Calculated properties

compound, symmetry, system, method, remark, result
tetragonal La2Rh3CuAl4, P-4m2, "Mn substituting for Rh (4-fold site), 1 in 12", DFT-PBEsol, -, DOS within ~0.4 eV of EF 0.740 states/eV per atom; spin polarization P close to the Fermi level -0.50 %; total spin moment per cell 2.919 μ_B; largest on-site spin moment 3.035 μ_B
cubic TiV3, Fm-3m, "Hf substituting for Ti, 1 in 8", r²SCAN+SOC, -, DOS within ~0.4 eV of EF 1.697 states/eV per atom
triclinic Ti2NbPd8, P-1, "Cu substituting for Pd (site 1 of 4), 1 in 24", BEEF-vdW, -, DOS within ~0.4 eV of EF 0.630 states/eV per atom
triclinic Pt3Pd7, P-1, -, rMS-RPBEl, -, DOS within ~0.4 eV of EF 1.605 states/eV per atom
V9Mo2, C2/m, -, DFT-PBEsol, -, DOS within ~0.4 eV of EF 1.346 states/eV per atom
tetragonal Pt4GaSn, P4/mmm, "neutral antisite Pt on the Ga sublattice, 24-atom cell", DFT-PBEsol, -, DOS within ~0.4 eV of EF 0.496 states/eV per atom
fluorite-type PtSn2, -, "Cu substituting for Pt, 25% Cu", DFT-PBEsol, doubtful, DOS within ~0.4 eV of EF 0.401 states/eV per atom
trigonal MgLaNi2P2, P-3m1, -, DFT-PBEsol, -, DOS within ~0.4 eV of EF 0.452 states/eV per atom
orthorhombic Ta2MoPt5, Cmmm, -, DFT-PBEsol, -, DOS within ~0.4 eV of EF 0.580 states/eV per atom; Mo3Pt5–Ta3Pt5 mixing energy (Cmmm endmembers as reference) -112.6 meV per atom
Nb2WS4Se2, -, "Sb substituting for Se in a sheet, 1 in 8", DFT (LDA), -, DOS within ~0.4 eV of EF 0.527 states/eV per atom
5H-CaAlSi, -, "Cd substituting for Ca (site 3 of 3), 1 in 15", DFT (LDA), -, DOS within ~0.4 eV of EF 0.343 states/eV per atom
tetragonal Au2AgIn2Sn, P-4m2, "neutral antisite Sn on the Ag sublattice, 24-atom cell", DFT (LDA), doubtful, DOS within ~0.4 eV of EF 0.330 states/eV per atom